Computed values

Within rev-vdW-DF2, CaBe2N2 in I4/mcm, no. 140 is found to have a formation energy of -1.25 eV/atom. Within HSE06, La2MgMnO6 in R-3, no. 148 is found to have a highest vibration at Γ, without the longitudinal shift, in HSE06 of 735 cm⁻¹, a strength of the strongest infrared line in HSE06 of 2123 km/mol per formula unit, a strength per volume of all the infrared lines in HSE06 of 81.39 km/mol per Å³, a share of the strongest infrared line in the strength of all, in HSE06 of 23 % and a frequency of the strongest infrared line in HSE06 of 376 cm⁻¹. Pd4Ag3 in R-3m, no. 166 was studied in r2SCAN, where its root-mean-square Fermi velocity equals 5.60 10⁵ m/s, its plasma frequency along a equals 6.35 eV, its plasma frequency along b equals 6.35 eV and its plasma frequency along c equals 4.97 eV. Within HSE06, Zn2AuAlS4 in I-42m, no. 121 is found to have a magnetic moment of 0.00 μB/atom. Pd5Si2 in C2/c, no. 15 was studied in r2SCAN, where its bulk modulus equals 166 GPa. PdTe2 in P-3m1 was studied in r2SCAN, where its width of the hyperbolic range of photon energy equals 0.00 eV, its chroma C* equals 3, its lightness L* equals 91, its redness a* equals -1, its yellowness b* equals 3 and its least plasma energy over polarisations equals 5.29 eV. Within r2SCAN, the (211) surface of Ti3Sn in Pm-3n, no. 223 is found to have a surface energy of 1.73 J/m2. Within r2SCAN, the (001) surface of ZrNbGa in I4/mmm, no. 139 is found to have a work function of 3.25 eV. Rb2CuTaTe4 in Fddd, no. 70 was studied in r2SCAN+rVV10, where its magnetic moment equals 0.00 μB/atom. Within r2SCAN+rVV10, the (10-10) surface of K6PbSe4 in P63mc, no. 186 is found to have an ionization potential of 2.97 eV. Within Boltzmann equation in r2SCAN+U, with Nb's mass set to 180.9, NiNbO3 in P-1, no. 2 (temperature: 300, mass of: Nb, mass: 180.9) (remark: without scattering by spins) is found to have a lattice thermal conductivity along b at 300 K by the Boltzmann equation in r2SCAN+U, with one element's mass changed of 8.50 W/(m K) and a lattice thermal conductivity along c at 300 K by the Boltzmann equation in r2SCAN+U, with one element's mass changed of 8.83 W/(m K). Co2(SeO3)F2 in Pnma, no. 62 was studied in r2SCAN+U with the gap of HSE06, with independent particles, where its film's extinction coefficient k at 193 nm equals 0.42 and its film's refractive index n at 193 nm equals 2.38.